At the PBEsol level, the Hf-Zr-Zn compound Hf₃Zr₄Zn (space group P6̄m2, No. 187) shows a smallest principal value of the phonon-limited resistivity tensor at room temperature of 134.88 uOhm cm, a resistivity anisotropy ρ_max/ρ_min of 1.04, a phonon-limited electrical resistivity at 77 K from the Ziman formula of 25.81 uOhm cm, a temperature coefficient of the phonon-limited resistivity at room temperature of 0.35 % per K, a Drude relaxation time at room temperature of 5.3 fs and a PBEsol plasma energy of 2.60 eV. At the r2SCAN+rVV10 level, Rb₂KBiBr₆ (rubidium potassium bismuth bromide) (space group Fm3̄m, No. 225) shows a D_calc of 3.70 g/cc, an energy relative to the most stable decomposition products of 77 meV/atom and a cohesive energy (E_coh) of 2.89 eV per atom. At the r2SCAN, on the structure from r2SCAN+rVV10, of the electrons alone, at long wavelengths level, MgSbAs (space group I2₁2₁2₁, No. 24) shows a refractive index n (r2SCAN) of 3.402 and a r2SCAN birefringence of 0.199. At the Boltzmann equation in PET-MAD, on a structure that the potential relaxed and DFT didn't level, Rb₂S (rubidium sulfide) (space group Fm3̄m, No. 225) (temperature: 300) shows a directionally averaged lattice contribution to the thermal conductivity at room temperature (MLFF + BTE) of 2.99 W m-1 K-1, a MLIP-BTE lattice thermal conductivity κL in the best-conducting direction at room temperature of 2.99 W m-1 K-1, a lattice contribution to the thermal conductivity at room temperature, minimized over direction (Boltzmann equation, ML interatomic potential) of 2.99 W m-1 K-1, a lattice thermal conductivity anisotropy ratio κ_max/κ_min at room temperature (BTE, machine-learned potential) of 1.00, a κL,avg (300 K, isotopically pure, BTE, MLIP) of 3.01 W m-1 K-1 and a MLIP-BTE average phonon linewidth normalized by frequency at room temperature of 4.9 %. At the r2SCAN+rVV10 level, Li₃HgN (lithium mercury nitride) (space group Pm3̄m, No. 221) shows a magnetic moment of 0.00 μB per atom. At the r2SCAN level, TaTlO₂I₂ (space group P4/mmm, No. 123) shows an ε∞ of 6.86. At the r2SCAN+rVV10 level, Sc₂HfSe₄ (scandium hafnium selenide) (space group Pm, No. 6) (remark: the magnetic order is undecided) shows a magnetic moment of 0.01 μB per atom. According to r2SCAN+rVV10, K₂RhP₂ (potassium rhodium phosphide) (space group Cmcm, No. 63) has a volume of 23.5 Å^3/atom.